Tl2GeSe3 in P-1 by r²SCAN => d_max from Ge to its first coordination shell 2.419 Å
Hf5Mn4Fe in P4/mmm by GGA-PBEsol => C11 307.2 GPa, C12 104.5 GPa, C13 103.4 GPa, C33 305.6 GPa, C44 57.78 GPa, VRH Poisson's ratio 0.314
MgYCu2 in P63/mmc by MACE-MPA-0 (machine-learned potential) => volume 19.0 A^3/atom
C8Br8O2Te2 in P-1 by GGA-PBEsol (remark: doubtful) => reciprocal of the direction-averaged inverse hole effective mass 4.228 m_e
tetragonal YSi2, under biaxial strain of +3.6% in the (001) plane, other dimensions fixed by r²SCAN => electronic density of states near the Fermi level (within about 0.2 eV) 0.443 states/eV per atom, total energy per atom referenced to zero strain 27.29 meV atom⁻¹, average in-plane stress (σ_xx + σ_yy)/2 (tensile > 0) 5.568 GPa
Ca6Mg2N in Fm-3m by PET-OMat-S (machine-learned potential) => wavenumber of the lowest-lying optical phonon at the Brillouin zone centre (negative if imaginary) 42.44 cm-1
Au2Al2S3Te in C2 by N12-SX => calculated smallest direct gap 2.480 eV, reciprocal of the direction-averaged inverse hole effective mass 0.582 m_e
C10H10Br4N2Pt in C2/m by r2SCAN+D3(BJ) (remark: doubtful) => total (electronic + ionic) dielectric constant 6.1
WNb2S6 in P-6m2 by BEEF-vdW => heat of formation -0.99 eV atom⁻¹
LaSr3Pd in I4mm by GGA-PBEsol (remark: without LO-TO splitting) => highest optical phonon frequency at Γ 150 cm-1
Cd2SiGeP3As in P1 by HSE => volume 22.5 A^3/atom
GaBN2 in P-6m2, at a pressure of 3 GPa by PBEsol+D3+SOC => calculated smallest direct gap 1.859 eV
Y4AuZn in P4/mmm by MACE-MPA-0 (machine-learned potential) => compression modulus 53 GPa
CrCu2 in Pnma by GGA-PBEsol (remark: not the ground state; doubtful) => heat of formation 0.33 eV atom⁻¹
Co4Ni3Cu in P2/m, +2% uniaxial strain along [010] by optPBE-vdW => net magnetic moment μ 1.02 μB/atom
WCo4Al in F-43m by MACE-MPA-0 (machine-learned potential) => volume 11.6 A^3/atom
wolframite InNbO4, (001) plane strained biaxially by -1% by r²SCAN => calculated smallest direct gap 3.918 eV
Mn4NiGa5 in P4/mmm by PET-OMat-S (machine-learned potential) (remark: without LO-TO splitting) => highest optical phonon frequency at Γ 252 cm-1
Ag5Pd5Sn2 in Pmm2, Pmm2 ordering, 58% unlike pairs by r²SCAN => electronic density of states near the Fermi level (within about 0.4 eV) 0.342 states/eV per atom, energy relative to the Pmmm ordering with 67% unlike pairs 0.146 meV atom⁻¹
Li8SnGeO8 in Amm2 by LDA+U => volume 9.8 A^3/atom
CrPd2Rh in P4/mmm by PET-OMat-S (machine-learned potential) => heat of formation -0.03 eV atom⁻¹
Hf2AgAs4 in P-4m2 by GGA-PBEsol => volume 19.0 A^3/atom
Co4Pd3Ni3 in P3m1, uniaxial [11-20] strain of -2% by GGA-PBEsol => unit cell dimension a 2.582 Å, unit cell dimension c 20.67 Å, mass per unit volume 10.31 g/cc, ⟨d_NN⟩ 2.452 Å, minimum first-shell distance around Co 2.401 Å, d_max from Co to its first coordination shell 2.615 Å
MnBeSe2 in I-42d by PET-OMat-S (machine-learned potential) (remark: not the ground state) => wavenumber of the lowest-lying optical phonon at the Brillouin zone centre (negative if imaginary) 73.87 cm-1
Co21Ga2B6 in Fm-3m by r²SCAN => electronic density of states near the Fermi level (within about 0.4 eV) 0.940 states/eV per atom, spin polarization near the Fermi level -60.11 %, maximum local spin moment 2.040 μB
MnH2 in I4/mmm, at 10 GPa by MS-B86bl (remark: not the ground state) => volume 5.6 A^3/atom
ordered Cd0.5Zn0.5Te in Aem2 by r²SCAN => energy per atom referenced to the I-42d atomic arrangement 2.521 meV atom⁻¹
TaVO4 in Pmc21 by DFT-LDA => electronic density of states near the Fermi level (within about 0.4 eV) 0.524 states/eV per atom, spin polarization near the Fermi level 88.07 %, maximum local spin moment 1.697 μB
KAgZn2F6 in P4/mmm by HSE => calculated smallest direct gap 4.982 eV
TiNiCu in Cmcm by GGA-PBEsol => volume 12.4 A^3/atom
RuCo2Ni in Cm, at a pressure of 4 GPa by optPBE-vdW => calculated E_g 0.00 eV
S in P21/c, (100) plane strained biaxially by -1.2% by r2SCAN+D3(BJ) => d_max from S to its first coordination shell 2.198 Å, lattice strain perpendicular to the (100) planes 1.362 %